Relaxed structures from a DFT study of these cases, among others:
- the reaction O(surface) + 2 HF(g) → 2 F(surface) + H2O(g) on initially bare MgO(100), after replacing 0.7 O per nm² by 2 F each
- the reaction O(surface) + F2(g) → 2 F(surface) + 1/2 O2(g) on initially bare MgO(100), after replacing 0.7 O per nm² by 2 F each
- the removal of one surface atom as MgF2(g) on initially bare MgO(100), after replacing 0.7 O per nm² by 2 F each
- the reaction O(surface) + 2 HF(g) → 2 F(surface) + H2O(g) on initially bare MgO(100), after replacing 2.8 O per nm² by 2 F each
- the reaction O(surface) + F2(g) → 2 F(surface) + 1/2 O2(g) on initially bare MgO(100), after replacing 2.8 O per nm² by 2 F each
- the removal of one surface atom as MgF2(g) on initially bare MgO(100), after replacing 2.8 O per nm² by 2 F each
- the reaction O(surface) + 2 HF(g) → 2 F(surface) + H2O(g) on initially bare MgO(100), after replacing 5.7 O per nm² by 2 F each
- the reaction O(surface) + F2(g) → 2 F(surface) + 1/2 O2(g) on initially bare MgO(100), after replacing 5.7 O per nm² by 2 F each

They can include metastable forms and reference structures, such as a clean host or a free molecule. Learned potentials proposed many of the starting structures, and made any amorphous part.

The surface at one coverage (F2Mg48O47), relaxed in r2SCAN+rVV10 with the first 32 atoms held:
97
Lattice="11.8655 0 0 0 11.8655 0 0 0 24" pbc="T T F"
O 1.464 1.476 2
O 4.431 1.476 2
O 7.397 1.476 2
O 10.364 1.476 2
Mg 2.948 2.96 2.04
Mg 5.915 2.96 2.04
Mg 8.881 2.96 2.04
Mg 11.847 2.96 2.04
O 1.464 4.442 2
O 4.431 4.442 2
O 7.397 4.442 2
O 10.364 4.442 2
Mg 2.948 5.926 2.04
Mg 5.915 5.926 2.04
Mg 8.881 5.926 2.04
Mg 11.847 5.926 2.04
O 1.464 7.408 2
O 4.431 7.408 2
O 7.397 7.408 2
O 10.364 7.408 2
Mg 2.948 8.892 2.04
Mg 5.915 8.892 2.04
Mg 8.881 8.892 2.04
Mg 11.847 8.892 2.04
O 1.464 10.375 2
O 4.431 10.375 2
O 7.397 10.375 2
O 10.364 10.375 2
Mg 2.948 11.859 2.04
Mg 5.915 11.859 2.04
Mg 8.881 11.859 2.04
Mg 11.847 11.859 2.04
Mg 4.417 10.375 4.037
O 11.832 0.005 4.105
Mg 1.476 1.455 4.143
Mg 4.411 1.454 4.149
Mg 7.403 1.487 4.104
Mg 10.367 1.48 4.114
O 2.95 2.952 4.138
O 5.909 2.955 4.132
O 8.88 2.963 4.117
O 11.851 2.959 4.127
Mg 1.464 4.442 4.131
Mg 4.428 4.442 4.127
Mg 7.396 4.443 4.124
Mg 10.37 4.442 4.121
O 2.95 5.932 4.138
O 5.909 5.93 4.132
O 8.88 5.922 4.117
O 11.851 5.926 4.127
Mg 1.476 7.43 4.143
Mg 4.411 7.431 4.149
Mg 7.403 7.398 4.104
Mg 10.367 7.405 4.114
O 2.962 8.908 4.147
O 5.922 8.888 4.115
O 8.873 8.89 4.117
O 11.832 8.879 4.105
Mg 1.472 10.375 4.131
Mg 7.399 10.375 4.112
Mg 10.364 10.375 4.109
O 2.962 11.842 4.147
O 5.922 11.862 4.115
O 8.873 11.86 4.117
F 4.65 10.376 6.007
O 1.354 10.375 6.139
Mg 5.991 0.063 6.177
O 7.413 1.49 6.235
O 10.356 1.477 6.235
Mg 2.942 2.949 6.219
Mg 5.915 2.968 6.212
Mg 8.887 2.963 6.2
Mg 11.846 2.958 6.212
O 1.466 4.442 6.25
O 7.397 4.442 6.245
O 10.363 4.442 6.243
Mg 2.942 5.936 6.219
Mg 5.915 5.917 6.212
Mg 8.887 5.921 6.2
Mg 11.846 5.927 6.212
O 7.413 7.395 6.235
O 10.356 7.408 6.235
Mg 5.991 8.822 6.177
Mg 8.89 8.891 6.196
Mg 11.814 8.899 6.182
O 7.376 10.375 6.247
O 10.327 10.375 6.228
Mg 8.89 11.86 6.196
Mg 11.815 11.851 6.182
O 4.437 1.421 6.284
O 1.45 1.474 6.28
O 4.431 4.442 6.253
O 1.449 7.41 6.28
O 4.437 7.464 6.284
Mg 2.842 8.929 6.474
Mg 2.842 11.819 6.473
F 3.205 10.372 7.871

The surface at one coverage (F8Mg48O44), relaxed in r2SCAN+rVV10 with the first 32 atoms held:
100
Lattice="11.8655 0 0 0 11.8655 0 0 0 24" pbc="T T F"
O 1.464 1.476 2
O 4.431 1.476 2
O 7.397 1.476 2
O 10.364 1.476 2
Mg 2.948 2.96 2.04
Mg 5.915 2.96 2.04
Mg 8.881 2.96 2.04
Mg 11.847 2.96 2.04
O 1.464 4.442 2
O 4.431 4.442 2
O 7.397 4.442 2
O 10.364 4.442 2
Mg 2.948 5.926 2.04
Mg 5.915 5.926 2.04
Mg 8.881 5.926 2.04
Mg 11.847 5.926 2.04
O 1.464 7.408 2
O 4.431 7.408 2
O 7.397 7.408 2
O 10.364 7.408 2
Mg 2.948 8.892 2.04
Mg 5.915 8.892 2.04
Mg 8.881 8.892 2.04
Mg 11.847 8.892 2.04
O 1.464 10.375 2
O 4.431 10.375 2
O 7.397 10.375 2
O 10.364 10.375 2
Mg 2.948 11.859 2.04
Mg 5.915 11.859 2.04
Mg 8.881 11.859 2.04
Mg 11.847 11.859 2.04
O 5.923 0.001 4.117
O 11.839 0.001 4.117
Mg 1.474 1.461 4.136
Mg 4.422 1.461 4.136
Mg 7.402 1.481 4.103
Mg 10.359 1.481 4.103
O 2.948 2.959 4.138
O 5.912 2.959 4.125
O 8.881 2.959 4.107
O 11.85 2.959 4.125
Mg 7.402 4.438 4.103
Mg 10.359 4.438 4.103
Mg 1.474 4.457 4.136
Mg 4.422 4.457 4.136
O 5.923 5.917 4.117
O 8.881 5.928 4.125
O 11.839 5.917 4.117
Mg 1.496 7.44 4.084
Mg 4.4 7.44 4.084
Mg 7.382 7.418 4.136
Mg 10.379 7.418 4.136
O 2.948 8.892 4.056
O 8.881 8.892 4.139
Mg 1.496 10.344 4.084
Mg 4.399 10.344 4.084
Mg 7.382 10.366 4.136
Mg 10.379 10.366 4.136
O 8.881 11.856 4.125
O 2.948 5.943 4.165
O 5.897 8.892 4.165
O 11.864 8.892 4.165
O 2.948 11.841 4.165
F 1.321 7.265 6.06
F 4.575 7.265 6.06
F 1.321 10.52 6.06
F 4.575 10.519 6.06
Mg 5.995 0.073 6.186
Mg 11.767 0.073 6.186
O 7.416 1.494 6.231
O 10.345 1.494 6.231
Mg 2.948 2.959 6.216
Mg 5.916 2.959 6.206
Mg 8.881 2.959 6.193
Mg 11.845 2.959 6.206
O 7.416 4.424 6.231
O 10.345 4.424 6.231
Mg 5.995 5.845 6.186
Mg 11.767 5.845 6.186
Mg 8.881 5.923 6.206
Mg 8.881 8.892 6.216
Mg 8.881 11.86 6.206
O 1.446 1.471 6.261
O 4.449 1.471 6.261
O 1.447 4.447 6.26
O 4.449 4.447 6.26
O 7.393 7.391 6.261
O 10.369 7.391 6.26
O 7.393 10.393 6.261
O 10.369 10.393 6.26
Mg 2.948 0.036 6.42
Mg 2.948 5.882 6.42
Mg 5.957 8.892 6.419
Mg 11.804 8.892 6.419
F 2.948 6.937 8.042
F 0.993 8.893 8.042
F 4.902 8.892 8.043
F 2.947 10.847 8.043
Mg 2.948 8.892 8.073

The surface at one coverage (F16Mg48O40), relaxed in r2SCAN+rVV10 with the first 32 atoms held:
104
Lattice="11.8655 0 0 0 11.8655 0 0 0 24" pbc="T T F"
O 1.464 1.476 2
O 4.431 1.476 2
O 7.397 1.476 2
O 10.364 1.476 2
Mg 2.948 2.96 2.04
Mg 5.915 2.96 2.04
Mg 8.881 2.96 2.04
Mg 11.847 2.96 2.04
O 1.464 4.442 2
O 4.431 4.442 2
O 7.397 4.442 2
O 10.364 4.442 2
Mg 2.948 5.926 2.04
Mg 5.915 5.926 2.04
Mg 8.881 5.926 2.04
Mg 11.847 5.926 2.04
O 1.464 7.408 2
O 4.431 7.408 2
O 7.397 7.408 2
O 10.364 7.408 2
Mg 2.948 8.892 2.04
Mg 5.915 8.892 2.04
Mg 8.881 8.892 2.04
Mg 11.847 8.892 2.04
O 1.464 10.375 2
O 4.431 10.375 2
O 7.397 10.375 2
O 10.364 10.375 2
Mg 2.948 11.859 2.04
Mg 5.915 11.859 2.04
Mg 8.881 11.859 2.04
Mg 11.847 11.859 2.04
Mg 1.474 1.476 4.106
Mg 4.519 1.476 4.141
Mg 7.315 1.476 4.147
Mg 10.351 1.476 4.088
O 5.915 2.959 4.069
O 8.878 2.959 4.133
O 11.857 2.959 4.135
Mg 1.474 4.443 4.106
Mg 4.519 4.443 4.141
Mg 7.315 4.442 4.147
Mg 10.352 4.442 4.088
O 5.915 5.926 4.069
O 8.878 5.925 4.133
O 11.857 5.925 4.135
Mg 1.474 7.409 4.106
Mg 4.519 7.409 4.141
Mg 7.315 7.409 4.147
Mg 10.352 7.409 4.088
O 5.915 8.892 4.069
O 8.878 8.892 4.133
O 11.857 8.892 4.135
Mg 1.474 10.375 4.106
Mg 4.519 10.375 4.141
Mg 7.315 10.375 4.147
Mg 10.352 10.375 4.088
O 5.915 11.858 4.069
O 8.878 11.858 4.133
O 11.857 11.858 4.135
O 2.936 2.959 4.167
O 2.936 5.926 4.167
O 2.936 8.892 4.167
O 2.936 11.858 4.167
F 4.19 1.476 6.173
F 7.693 1.475 6.225
O 10.375 1.476 6.201
Mg 2.948 2.96 6.213
Mg 8.972 2.959 6.16
Mg 11.767 2.959 6.215
F 4.19 4.443 6.173
F 7.693 4.442 6.225
O 10.375 4.442 6.201
Mg 2.948 5.926 6.213
Mg 8.972 5.925 6.16
Mg 11.767 5.925 6.216
F 4.19 7.409 6.174
F 7.693 7.408 6.225
O 10.375 7.409 6.201
Mg 2.948 8.892 6.212
Mg 8.972 8.892 6.16
Mg 11.767 8.892 6.216
F 4.19 10.376 6.173
F 7.693 10.374 6.225
O 10.375 10.375 6.201
Mg 2.948 11.859 6.212
Mg 8.972 11.858 6.16
Mg 11.767 11.858 6.216
O 1.436 1.476 6.301
O 1.436 4.442 6.301
O 1.436 7.409 6.301
O 1.436 10.375 6.301
Mg 1.448 1.476 8.274
F 2.721 2.96 8.332
Mg 1.448 4.443 8.274
F 2.721 5.926 8.333
Mg 1.447 7.409 8.274
F 2.721 8.892 8.332
Mg 1.448 10.376 8.274
F 2.721 11.859 8.332
F 0.206 2.959 8.425
F 0.205 5.926 8.423
F 0.205 8.892 8.423
F 0.205 11.859 8.423

The surface at one coverage (F24Mg48O36), relaxed in r2SCAN+rVV10 with the first 32 atoms held:
108
Lattice="11.8655 0 0 0 11.8655 0 0 0 24" pbc="T T F"
O 1.464 1.476 2
O 4.431 1.476 2
O 7.397 1.476 2
O 10.364 1.476 2
Mg 2.948 2.96 2.04
Mg 5.915 2.96 2.04
Mg 8.881 2.96 2.04
Mg 11.847 2.96 2.04
O 1.464 4.442 2
O 4.431 4.442 2
O 7.397 4.442 2
O 10.364 4.442 2
Mg 2.948 5.926 2.04
Mg 5.915 5.926 2.04
Mg 8.881 5.926 2.04
Mg 11.847 5.926 2.04
O 1.464 7.408 2
O 4.431 7.408 2
O 7.397 7.408 2
O 10.364 7.408 2
Mg 2.948 8.892 2.04
Mg 5.915 8.892 2.04
Mg 8.881 8.892 2.04
Mg 11.847 8.892 2.04
O 1.464 10.375 2
O 4.431 10.375 2
O 7.397 10.375 2
O 10.364 10.375 2
Mg 2.948 11.859 2.04
Mg 5.915 11.859 2.04
Mg 8.881 11.859 2.04
Mg 11.847 11.859 2.04
O 2.948 2.959 4.029
O 5.914 5.926 4.029
O 8.881 8.892 4.029
O 11.847 11.858 4.029
Mg 10.414 1.426 4.087
Mg 1.465 1.476 4.112
Mg 4.381 1.526 4.088
O 8.881 2.959 4.149
Mg 1.515 4.392 4.087
Mg 4.431 4.442 4.112
Mg 7.347 4.493 4.088
O 11.847 5.926 4.149
Mg 4.481 7.359 4.088
Mg 7.397 7.409 4.112
Mg 10.313 7.459 4.088
O 2.948 8.892 4.149
Mg 7.448 10.325 4.088
Mg 1.414 10.426 4.088
Mg 10.364 10.375 4.112
O 5.914 11.858 4.149
O 2.935 0.006 4.203
Mg 7.397 1.476 4.165
O 11.86 2.946 4.203
O 5.901 2.972 4.203
Mg 10.364 4.442 4.165
O 2.961 5.913 4.203
O 8.868 5.939 4.203
Mg 1.465 7.409 4.165
O 5.927 8.879 4.203
O 11.834 8.905 4.203
Mg 4.431 10.375 4.165
O 8.894 11.845 4.203
F 4.492 1.416 6.128
F 1.465 1.476 6.143
F 10.304 1.536 6.128
F 4.431 4.442 6.143
F 7.458 4.382 6.128
F 1.404 4.503 6.128
F 10.424 7.348 6.128
F 7.397 7.409 6.143
F 4.371 7.469 6.128
F 1.525 10.315 6.128
F 7.337 10.436 6.128
F 10.364 10.375 6.143
O 7.397 1.476 6.238
Mg 8.881 2.959 6.219
O 10.364 4.442 6.238
Mg 11.847 5.926 6.219
O 1.465 7.409 6.238
Mg 2.948 8.892 6.219
O 4.431 10.375 6.238
Mg 5.914 11.858 6.219
Mg 2.848 0.092 6.358
Mg 0.081 2.859 6.357
Mg 5.815 3.058 6.358
Mg 3.047 5.826 6.357
Mg 8.781 6.024 6.358
Mg 6.014 8.792 6.357
Mg 11.748 8.991 6.358
Mg 8.98 11.759 6.357
F 8.733 0.141 8.216
F 6.063 2.81 8.217
F 8.882 2.959 8.184
F 11.7 3.107 8.216
F 9.03 5.777 8.217
F 11.847 5.926 8.184
F 2.8 6.073 8.216
F 0.131 8.743 8.217
F 2.948 8.892 8.184
F 5.767 9.04 8.216
F 3.097 11.71 8.217
F 5.914 11.859 8.184
Mg 7.398 1.475 8.288
Mg 10.364 4.441 8.288
Mg 1.465 7.408 8.288
Mg 4.431 10.374 8.288

The surface at one coverage (F32Mg48O32), relaxed in r2SCAN+rVV10 with the first 32 atoms held:
112
Lattice="11.8655 0 0 0 11.8655 0 0 0 24" pbc="T T F"
O 1.464 1.476 2
O 4.431 1.476 2
O 7.397 1.476 2
O 10.364 1.476 2
Mg 2.948 2.96 2.04
Mg 5.915 2.96 2.04
Mg 8.881 2.96 2.04
Mg 11.847 2.96 2.04
O 1.464 4.442 2
O 4.431 4.442 2
O 7.397 4.442 2
O 10.364 4.442 2
Mg 2.948 5.926 2.04
Mg 5.915 5.926 2.04
Mg 8.881 5.926 2.04
Mg 11.847 5.926 2.04
O 1.464 7.408 2
O 4.431 7.408 2
O 7.397 7.408 2
O 10.364 7.408 2
Mg 2.948 8.892 2.04
Mg 5.915 8.892 2.04
Mg 8.881 8.892 2.04
Mg 11.847 8.892 2.04
O 1.464 10.375 2
O 4.431 10.375 2
O 7.397 10.375 2
O 10.364 10.375 2
Mg 2.948 11.859 2.04
Mg 5.915 11.859 2.04
Mg 8.881 11.859 2.04
Mg 11.847 11.859 2.04
O 5.925 0.002 4.064
O 11.858 0.002 4.064
Mg 4.471 1.393 4.117
Mg 10.404 1.393 4.117
F 2.954 2.939 4.058
F 8.886 2.938 4.058
Mg 1.416 4.529 4.124
Mg 7.349 4.529 4.124
O 2.942 5.923 4.071
O 5.925 5.935 4.065
O 8.875 5.923 4.071
O 11.858 5.935 4.064
Mg 4.471 7.326 4.117
Mg 10.404 7.326 4.117
F 2.954 8.871 4.057
F 8.887 8.871 4.057
Mg 1.416 10.462 4.124
Mg 7.349 10.462 4.124
O 2.942 11.855 4.071
O 8.875 11.855 4.071
Mg 1.434 1.383 4.179
Mg 7.367 1.383 4.18
O 5.909 2.962 4.183
O 11.842 2.962 4.182
Mg 1.434 7.315 4.179
Mg 7.367 7.316 4.179
O 5.91 8.895 4.183
O 11.842 8.895 4.183
Mg 4.47 4.574 4.348
Mg 10.402 4.574 4.347
Mg 4.47 10.506 4.347
Mg 10.403 10.506 4.347
F 1.457 1.511 6.142
F 4.517 1.546 6.064
F 7.392 1.508 6.142
F 10.449 1.546 6.065
F 1.536 4.136 6.054
F 7.469 4.135 6.054
F 1.457 7.442 6.142
F 7.391 7.446 6.141
F 4.516 7.48 6.065
F 10.449 7.479 6.065
F 1.538 10.066 6.054
F 7.469 10.07 6.054
Mg 5.831 3.011 6.327
Mg 11.764 3.01 6.326
Mg 5.832 8.943 6.326
Mg 11.764 8.943 6.327
O 4.57 4.502 6.399
O 10.503 4.502 6.398
O 4.571 10.434 6.398
O 10.503 10.434 6.398
Mg 5.27 0.2 7.261
Mg 11.203 0.201 7.263
Mg 5.27 6.134 7.264
Mg 11.204 6.133 7.262
Mg 2.864 4.527 7.376
Mg 8.797 4.526 7.375
Mg 2.865 10.458 7.375
Mg 8.798 10.459 7.375
Mg 1.937 1.399 8.043
Mg 7.869 1.4 8.044
Mg 1.936 7.332 8.045
Mg 7.87 7.332 8.043
F 0.057 2.008 8.08
F 5.989 2.009 8.08
F 1.064 5.579 8.08
F 6.998 5.579 8.075
F 0.057 7.941 8.081
F 5.99 7.94 8.08
F 1.063 11.512 8.08
F 6.994 11.512 8.08
F 3.524 0.257 8.234
F 9.456 0.257 8.235
F 3.524 6.19 8.236
F 9.458 6.19 8.235
F 2.698 3.032 8.483
F 8.63 3.033 8.483
F 2.698 8.965 8.484
F 8.631 8.965 8.483

The surface at one coverage (F32Mg48O32), relaxed in r2SCAN+rVV10 with the first 32 atoms held:
112
Lattice="11.8655 0 0 0 11.8655 0 0 0 24" pbc="T T F"
O 1.464 1.476 2
O 4.431 1.476 2
O 7.397 1.476 2
O 10.364 1.476 2
Mg 2.948 2.96 2.04
Mg 5.915 2.96 2.04
Mg 8.881 2.96 2.04
Mg 11.847 2.96 2.04
O 1.464 4.442 2
O 4.431 4.442 2
O 7.397 4.442 2
O 10.364 4.442 2
Mg 2.948 5.926 2.04
Mg 5.915 5.926 2.04
Mg 8.881 5.926 2.04
Mg 11.847 5.926 2.04
O 1.464 7.408 2
O 4.431 7.408 2
O 7.397 7.408 2
O 10.364 7.408 2
Mg 2.948 8.892 2.04
Mg 5.915 8.892 2.04
Mg 8.881 8.892 2.04
Mg 11.847 8.892 2.04
O 1.464 10.375 2
O 4.431 10.375 2
O 7.397 10.375 2
O 10.364 10.375 2
Mg 2.948 11.859 2.04
Mg 5.915 11.859 2.04
Mg 8.881 11.859 2.04
Mg 11.847 11.859 2.04
Mg 1.398 1.476 4.101
Mg 4.501 1.476 4.127
Mg 7.331 1.476 4.101
Mg 10.434 1.476 4.127
O 5.914 2.959 4.068
O 11.847 2.959 4.068
Mg 1.398 4.442 4.101
Mg 4.501 4.442 4.127
Mg 7.331 4.442 4.101
Mg 10.434 4.442 4.127
O 5.914 5.926 4.068
O 11.847 5.926 4.068
Mg 1.398 7.409 4.101
Mg 4.501 7.409 4.127
Mg 7.331 7.409 4.101
Mg 10.434 7.409 4.127
O 5.914 8.892 4.068
O 11.847 8.892 4.068
Mg 1.398 10.375 4.101
Mg 4.501 10.375 4.127
Mg 7.331 10.375 4.101
Mg 10.434 10.375 4.127
O 5.914 11.858 4.068
O 11.847 11.858 4.068
O 2.947 2.959 4.218
O 8.88 2.959 4.218
O 2.947 5.926 4.218
O 8.88 5.926 4.218
O 2.947 8.892 4.218
O 8.88 8.892 4.218
O 2.947 11.858 4.218
O 8.88 11.858 4.218
F 1.572 1.476 6.165
F 4.243 1.476 6.231
F 7.504 1.476 6.165
F 10.175 1.476 6.231
F 1.572 4.442 6.165
F 4.243 4.442 6.231
F 7.504 4.442 6.165
F 10.175 4.442 6.231
F 1.571 7.409 6.165
F 4.243 7.409 6.231
F 7.504 7.409 6.165
F 10.175 7.409 6.231
F 1.571 10.375 6.165
F 4.243 10.375 6.231
F 7.504 10.375 6.165
F 10.175 10.375 6.231
Mg 3.014 2.959 6.272
Mg 8.947 2.959 6.272
Mg 3.014 5.926 6.272
Mg 8.947 5.926 6.272
Mg 3.014 8.892 6.272
Mg 8.947 8.892 6.272
Mg 3.014 11.858 6.272
Mg 8.947 11.858 6.272
Mg 0.843 1.476 8.01
Mg 6.776 1.476 8.01
Mg 0.843 4.443 8.01
Mg 6.776 4.443 8.01
Mg 0.843 7.409 8.01
Mg 6.776 7.409 8.01
Mg 0.843 10.375 8.01
Mg 6.776 10.375 8.01
F 2.237 2.959 8.113
F 8.17 2.959 8.113
F 2.237 5.926 8.113
F 8.17 5.926 8.113
F 2.237 8.892 8.113
F 8.17 8.892 8.113
F 2.237 11.858 8.113
F 8.17 11.858 8.113
F 5.677 2.959 8.369
F 11.61 2.959 8.369
F 5.677 5.926 8.369
F 11.61 5.926 8.369
F 5.677 8.892 8.369
F 11.61 8.892 8.369
F 5.677 11.859 8.369
F 11.61 11.859 8.369
